DFT results

Q: What does TASK give for V_O near the interface of amorphous HfO2 deposited on monolayer WSe2 (layer: amorphous HfO2, distance from interface 2: 5.0 Å, bonded atoms: 3 Hf) (remark: one site in one model; one charge is only metastable; the same calculation in HSE06 missed its lab check)?
A: The trap level Et(+1/0) measured from EV of the WSe2 monolayer is 1.86 eV.